Calculated properties

compound	space group	method	result
monoclinic MnCmOTe2	C2/m	r2SCAN	plasma frequency 2.28 eV; rms Fermi velocity 4.56 ×10⁵ m/s; resistivity times mean free path 46.1 ×10⁻¹⁶ Ω m²; lowest plasma frequency 1.72 eV; highest plasma frequency 2.81 eV; resistivity times mean free path along best axis 32.7 ×10⁻¹⁶ Ω m²
tetragonal PtSn3Sr	I4mm	r2SCAN	plasma frequency 4.09 eV; rms Fermi velocity 7.02 ×10⁵ m/s; resistivity times mean free path 22.5 ×10⁻¹⁶ Ω m²; lowest plasma frequency 3.81 eV; highest plasma frequency 4.22 eV; resistivity times mean free path along best axis 22.0 ×10⁻¹⁶ Ω m²
tetragonal FeInNNi2	P4/mmm	r2SCAN	plasma frequency 2.73 eV; rms Fermi velocity 4.00 ×10⁵ m/s; resistivity times mean free path 27.5 ×10⁻¹⁶ Ω m²; lowest plasma frequency 2.67 eV; highest plasma frequency 2.85 eV; resistivity times mean free path along best axis 23.7 ×10⁻¹⁶ Ω m²
tetragonal AlAuGa	P4/nmm	r2SCAN	plasma frequency 7.25 eV; rms Fermi velocity 11.0 ×10⁵ m/s; resistivity times mean free path 11.0 ×10⁻¹⁶ Ω m²; lowest plasma frequency 6.68 eV; highest plasma frequency 7.52 eV; resistivity times mean free path along best axis 10.2 ×10⁻¹⁶ Ω m²
orthorhombic CaGaLaPt	Amm2	r2SCAN	plasma frequency 3.28 eV; rms Fermi velocity 3.94 ×10⁵ m/s; resistivity times mean free path 19.3 ×10⁻¹⁶ Ω m²; lowest plasma frequency 2.71 eV; highest plasma frequency 3.60 eV; resistivity times mean free path along best axis 16.3 ×10⁻¹⁶ Ω m²
tetragonal Ba3CaMg4	P4/mmm	r2SCAN	plasma frequency 3.54 eV; rms Fermi velocity 4.93 ×10⁵ m/s; resistivity times mean free path 20.4 ×10⁻¹⁶ Ω m²; lowest plasma frequency 3.07 eV; highest plasma frequency 3.75 eV; resistivity times mean free path along best axis 18.0 ×10⁻¹⁶ Ω m²
In2Bi	Immm	r2SCAN+rVV10	plasma frequency 8.45 eV; rms Fermi velocity 12.4 ×10⁵ m/s; resistivity times mean free path 9.31 ×10⁻¹⁶ Ω m²; lowest plasma frequency 6.64 eV; highest plasma frequency 9.45 eV; resistivity times mean free path along best axis 7.82 ×10⁻¹⁶ Ω m²
La2Y3Au4	P21/c	r2SCAN	plasma frequency 1.85 eV; rms Fermi velocity 1.80 ×10⁵ m/s; resistivity times mean free path 28.3 ×10⁻¹⁶ Ω m²; lowest plasma frequency 1.61 eV; highest plasma frequency 2.16 eV; resistivity times mean free path along best axis 21.6 ×10⁻¹⁶ Ω m²
LaZn2AlSi	Imm2	r2SCAN	plasma frequency 3.07 eV; rms Fermi velocity 5.41 ×10⁵ m/s; resistivity times mean free path 30.2 ×10⁻¹⁶ Ω m²; lowest plasma frequency 2.38 eV; highest plasma frequency 3.51 eV; resistivity times mean free path along best axis 24.2 ×10⁻¹⁶ Ω m²
orthorhombic Ag5SrZn2	Immm	r2SCAN	plasma frequency 5.61 eV; rms Fermi velocity 8.00 ×10⁵ m/s; resistivity times mean free path 13.4 ×10⁻¹⁶ Ω m²; lowest plasma frequency 5.34 eV; highest plasma frequency 6.08 eV; resistivity times mean free path along best axis 11.7 ×10⁻¹⁶ Ω m²
Y3Ni7Cu2	R-3m	r2SCAN	plasma frequency 2.66 eV; rms Fermi velocity 2.43 ×10⁵ m/s; resistivity times mean free path 18.0 ×10⁻¹⁶ Ω m²; lowest plasma frequency 2.61 eV; highest plasma frequency 2.74 eV; resistivity times mean free path along best axis 16.8 ×10⁻¹⁶ Ω m²
rhombohedral AuNSc3	R-3c	r2SCAN	plasma frequency 2.86 eV; rms Fermi velocity 2.62 ×10⁵ m/s; resistivity times mean free path 18.1 ×10⁻¹⁶ Ω m²; lowest plasma frequency 2.68 eV; highest plasma frequency 3.20 eV; resistivity times mean free path along best axis 14.7 ×10⁻¹⁶ Ω m²
tetragonal Au2O4Pd	P4/ncc	r2SCAN	plasma frequency 1.62 eV; rms Fermi velocity 3.83 ×10⁵ m/s; resistivity times mean free path 74.5 ×10⁻¹⁶ Ω m²; lowest plasma frequency 1.16 eV; highest plasma frequency 2.28 eV; resistivity times mean free path along best axis 43.0 ×10⁻¹⁶ Ω m²
Y3Ga3Si	Imm2	r2SCAN	plasma frequency 3.21 eV; rms Fermi velocity 4.48 ×10⁵ m/s; resistivity times mean free path 22.2 ×10⁻¹⁶ Ω m²; lowest plasma frequency 2.74 eV; highest plasma frequency 3.87 eV; resistivity times mean free path along best axis 15.7 ×10⁻¹⁶ Ω m²
monoclinic InZr2	C2/m	r2SCAN	plasma frequency 3.09 eV; rms Fermi velocity 4.03 ×10⁵ m/s; resistivity times mean free path 22.2 ×10⁻¹⁶ Ω m²; lowest plasma frequency 2.03 eV; highest plasma frequency 3.79 eV; resistivity times mean free path along best axis 16.8 ×10⁻¹⁶ Ω m²
orthorhombic AuSn2Sr	Cmcm	r2SCAN	plasma frequency 4.40 eV; rms Fermi velocity 7.99 ×10⁵ m/s; resistivity times mean free path 21.6 ×10⁻¹⁶ Ω m²; lowest plasma frequency 2.31 eV; highest plasma frequency 5.22 eV; resistivity times mean free path along best axis 16.0 ×10⁻¹⁶ Ω m²
monoclinic BaNiSr	P2_1/m	r2SCAN+rVV10	plasma frequency 1.85 eV; rms Fermi velocity 2.84 ×10⁵ m/s; resistivity times mean free path 44.3 ×10⁻¹⁶ Ω m²; lowest plasma frequency 1.20 eV; highest plasma frequency 2.27 eV; resistivity times mean free path along best axis 27.7 ×10⁻¹⁶ Ω m²
tetragonal Ca8Y	I4/mmm	r2SCAN	plasma frequency 2.04 eV; rms Fermi velocity 2.39 ×10⁵ m/s; resistivity times mean free path 30.6 ×10⁻¹⁶ Ω m²; lowest plasma frequency 1.97 eV; highest plasma frequency 2.18 eV; resistivity times mean free path along best axis 27.6 ×10⁻¹⁶ Ω m²
orthorhombic AgN4Zr6	Cmcm	r2SCAN	plasma frequency 2.84 eV; rms Fermi velocity 3.33 ×10⁵ m/s; resistivity times mean free path 22.4 ×10⁻¹⁶ Ω m²; lowest plasma frequency 2.55 eV; highest plasma frequency 3.11 eV; resistivity times mean free path along best axis 19.2 ×10⁻¹⁶ Ω m²
cubic Co7Mn9	Pm-3m	r2SCAN	plasma frequency 3.47 eV; rms Fermi velocity 2.98 ×10⁵ m/s; resistivity times mean free path 13.4 ×10⁻¹⁶ Ω m²; spin polarisation of current 79 %
orthorhombic Co6Cr5Mn	Cmmm	r2SCAN	plasma frequency 3.50 eV; rms Fermi velocity 2.99 ×10⁵ m/s; resistivity times mean free path 13.5 ×10⁻¹⁶ Ω m²; lowest plasma frequency 3.41 eV; highest plasma frequency 3.58 eV; resistivity times mean free path along best axis 12.6 ×10⁻¹⁶ Ω m²
tetragonal C4ScTa4	I4/m	r2SCAN	plasma frequency 4.09 eV; rms Fermi velocity 6.81 ×10⁵ m/s; resistivity times mean free path 20.8 ×10⁻¹⁶ Ω m²; lowest plasma frequency 3.07 eV; highest plasma frequency 5.59 eV; resistivity times mean free path along best axis 11.9 ×10⁻¹⁶ Ω m²
rhombohedral Ga2La2Zn15	R-3m	r2SCAN	plasma frequency 4.29 eV; rms Fermi velocity 7.41 ×10⁵ m/s; resistivity times mean free path 20.8 ×10⁻¹⁶ Ω m²; lowest plasma frequency 4.04 eV; highest plasma frequency 4.77 eV; resistivity times mean free path along best axis 17.7 ×10⁻¹⁶ Ω m²
LiGdYbS3	C2/m	r2SCAN	plasma frequency 0.91 eV; rms Fermi velocity 1.25 ×10⁵ m/s; resistivity times mean free path 154 ×10⁻¹⁶ Ω m²; lowest plasma frequency 0.43 eV; highest plasma frequency 1.09 eV; resistivity times mean free path along best axis 110 ×10⁻¹⁶ Ω m²